First-principles data

formula & case & functional & result \\
\hline
wurtzite GaN & (0001) film at +2% biaxial strain, uniform polarization reversal through the layered hexagonal structure & r2SCAN & c-axis spontaneous polarization, half the polarization change on switching 126.2 μC/cm² \\
Zn,O-codoped wurtzite Al0.75Sc0.25N with 4.17% of the cation sites occupied by Zn and 4.17% of the anion sites by O & unstressed, one Al34Sc12Zn2N46O2 SQS, uniform polarity inversion across the flat-layer hexagonal state & PBEsol & c-axis spontaneous polarization, half the polarization change on switching 115.2 μC/cm² \\
wurtzite GaN with Sc on 25% of the cation sites & (0001) film at -2% biaxial strain, one quasi-random Ga36Sc12N48 cell, uniform polarization reversal through the layered hexagonal structure & r2SCAN & c-axis spontaneous polarization, half the polarization change on switching 130.3 μC/cm² \\
wurtzite Al0.75Sc0.25N with B on 8.33% of the cation sites & (0001) film at +3% biaxial strain, one quasi-random Al32Sc12B4N48 cell, uniform polarization reversal through the layered hexagonal structure & PBEsol & c-axis spontaneous polarization, half the polarization change on switching 101.9 μC/cm² \\
wurtzite-structure AlN with 8.33% of its cation sites occupied by B & +1% biaxially strained (0001) film, disorder represented by a single Al44B4N48 SQS, concerted polarization flip through the flat-layered hexagonal structure & PBEsol & c-axis spontaneous polarization, half the polarization change on switching 132.8 μC/cm² \\
wurtzite AlN with Sc on 25% of the cation sites & (0001) film at -3% biaxial strain, one quasi-random Al36Sc12N48 cell, uniform polarization reversal through the layered hexagonal structure & PBEsol & c-axis spontaneous polarization, half the polarization change on switching 133.7 μC/cm² \\
wurtzite AlN with B on 16.7% of the cation sites & (0001) film at +2% biaxial strain, one quasi-random Al40B8N48 cell, uniform polarization reversal through the layered hexagonal structure & LDA & c-axis spontaneous polarization, half the polarization change on switching 134.6 μC/cm² \\
wurtzite-structure ZnO with 33.3% of its cation sites occupied by Mg & -3% biaxially strained (0001) film, disorder represented by a single Zn32Mg16O48 SQS, concerted polarization flip through the flat-layered hexagonal structure & r2SCAN+rVV10 & c-axis spontaneous polarization, half the polarization change on switching 96.0 μC/cm²; mean anion travel with respect to the cation sublattice 1.405 Å; effective charge per anion over the polarisation reversal path -1.94 e \\